Computed values

AgCd2AlTe4 [I-42m], Si on Al's site, in the growth that favours it most by r2SCAN+rVV10 with HSE06 band edges → ΔH_f (E_F = E_VBM + E_g/2) 0.63 eV
H3 I1 Sr2(10-10) surface [P-3m1], a half layer of HI termination above SrH, from the bulk band edges by r²SCAN → CBM depth below vacuum 1.94 eV
orthorhombic Si2N2O [Cmc21], Sn interstitial migration, net charge 0 by HSE06 → [0 0 1] migration barrier 0.95 eV
Cr5 Se8(20-1) surface [C2/m], 3 Se termination above Se and, on the other side, Cr termination above 3 Se by r²SCAN → mean surface excess energy per unit area 0.51 J/m², average isotropic surface stress (positive = tensile) 0.6 N/m
Ga4As3P [P-43m], (100) surface, ending in half a plane of As over 2 Ga, from the bulk band edges by r²SCAN → VBM depth below vacuum 5.27 eV
O7 Sc2 V2(001) surface [P-1], ScO termination above O, from the bulk band edges by HSE06 → VBM depth below vacuum 5.90 eV
Mg23 Sr6(111) surface [Fm-3m], 3 Mg termination above 3 Sr by r²SCAN → WF 2.96 eV
ScTaO4 [Pnc2], self-trapped hole by r²SCAN → self-trapping energy 0.71 eV, height of the level above the top of the valence band 1.90 eV, strain energy of the distorted lattice 1.19 eV, activation energy for hopping 0.22 eV
YIr3 [R-3m], (10-11) surface, ending in Y over Ir and, on the other side, ending in Ir over Y by r²SCAN → mean surface excess energy per unit area 2.13 J/m², average isotropic surface stress (positive = tensile) 3.1 N/m
Cu3 O16 P4 Sn1(100) surface [Pm], 3 O termination above O by r²SCAN → WF 7.41 eV
MgTe [F-43m], self-trapped electron by r2SCAN+rVV10 (remark: no self-trapped carrier was found) → self-trapping energy 0.00 eV
Sr3SbBO3 [P63/mmc], Sb on O's site, in the growth that favours it most by r2SCAN with HSE06 band edges → ΔH_f (E_F = E_VBM + E_g/2) 3.64 eV
AgIn2SbTe2 [Cmc21], Te vacancy, in the growth that favours it most by r2SCAN+rVV10 with HSE06 band edges → formation energy at the VBM for charge state +2 2.31 eV, formation energy at the VBM for charge state 0 1.94 eV, formation energy at the VBM for charge state -2 1.98 eV, formation energy at the VBM for charge state -3 3.02 eV
Ag1 Ca1 S3 Sc1 [P21/m], Sc(Ca) center, at the defect's most favorable μ limit by r2SCAN with HSE06 band edges → formation energy at the VBM for charge state +2 0.74 eV, formation energy at the VBM for charge state +1 0.29 eV, formation energy at the VBM for charge state 0 1.83 eV
As4 Be1 Cd1 Sn2(121) surface [I-4], a half layer of As termination above Sn by r2SCAN+rVV10 → mean surface excess energy per unit area 0.82 J/m², average isotropic surface stress (positive = tensile) 1.1 N/m
YCuOSe [P4/nmm], (101) surface, ending in Y over CuO by r²SCAN → surface formation energy 0.88 J/m²
Pd1 Yb3 [Pnma], dilute Si solute by r²SCAN (remark: it replaces Pd; with a chemical potential of -2.06 eV for the replaced atom) → enthalpy of solution from the pure element -1.29 eV
Ge1 Hf1 Ni1(100) surface [Pnma], Hf termination above Ni by r²SCAN → WF 3.12 eV
Ga1 Mg2 N4 Sb1 [Pmn21], Vac(Mg) center by HSE06 (remark: further charges may be stable) → E(-/2+) - E_VBM 1.44 eV, E_CBM - E(-/2+) 1.20 eV, E(2-/-) - E_VBM 1.79 eV, E_CBM - E(2-/-) 0.85 eV
zircon-type LuVO4 [I41/amd], Lu(i) center by HSE06 (remark: further charges may be stable) → E(2+/3+) - E_VBM 2.37 eV, E_CBM - E(2+/3+) 2.11 eV, E(+/2+) - E_VBM 2.93 eV, E_CBM - E(+/2+) 1.55 eV
Be1 Hg1 S2 [I-42d], S(i) center by r2SCAN with HSE06 band edges → no. of unpaired electrons for defect charge +2 0.00, no. of unpaired electrons for defect charge +1 1, no. of unpaired electrons for defect charge 0 0.00
ordered Mg0.5Zn0.5Se [Cm], Li(Mg) center, site at 0 0 0, multiplicity 2, Wyckoff letter a by r2SCAN+rVV10 with HSE06 band edges (remark: further charges may be stable) → no. of unpaired electrons for defect charge 0 1, no. of unpaired electrons for defect charge -1 0.00
H2 I2 O3 Pb3(100) surface [C2/m], I termination above Pb by r²SCAN → I surface-atom displacement along the outward normal, referenced to the slab center -0.30 Å
Al1 As1 Cd1 Se1 [R3m], Li(Cd) center by r2SCAN+rVV10 with HSE06 band edges (remark: further charges may be stable) → full width at half maximum of the emission band at 300 K for electron capture at charge 0 0.42 eV
Mg1 O6 P2 [C2/c], Vac(O) center, 8f site at (0.03, 0.38, 0.4) by DD-RSH-CAM (remark: further charges may be stable) → E(+/2+) - E_VBM 3.20 eV, E_CBM - E(+/2+) 7.49 eV, E(0/+) - E_VBM 3.96 eV, E_CBM - E(0/+) 6.73 eV
Mg5 O6 Zn1 [C2/m], Vac(Mg) center, Wyckoff position 4g (0, 0.33, 0) by r2SCAN with HSE06 band edges (remark: further charges may be stable) → no. of unpaired electrons for defect charge -1 1, no. of unpaired electrons for defect charge -2 0.00
GdV0.75Cr0.25O3 [Pnma], random alloy by r2SCAN+U → ΔH_f -3.22 eV/atom
ordered Mg0.75Zn0.25Te [P-43m], Li(Zn) center by DD-RSH-CAM (remark: further charges may be stable) → E(0/+) - E_VBM 0.42 eV, E_CBM - E(0/+) 3.05 eV, E(-/0) - E_VBM 0.44 eV, E_CBM - E(-/0) 3.03 eV
ordered CoGa0.75Al0.25(100) surface [P4/mmm], a half layer of Co termination above Ga3Al by r²SCAN → site-projected magnetic moment of the outermost Co atoms 1.58 μB
Bi4V2O11 [P-1], interstitial O by r2SCAN with HSE06 band edges (remark: further charges may be stable) → E(+/2+) - E_VBM 0.95 eV, E_CBM - E(+/2+) 2.35 eV, E(2-/+) - E_VBM 0.97 eV, E_CBM - E(2-/+) 2.33 eV
Au3 Ca1 Ga1 [Pa-3], dilute Ta solute by r²SCAN (remark: it replaces Ga) → enthalpy of dissolution per solute atom at saturation 1.19 eV, volume difference relative to the pure host 1.7 Å³ per solute atom
ordered Hf0.75Zr0.25Se2 [R-3m] by r2SCAN+rVV10 → mean atomic volume 26.0 Å^3/atom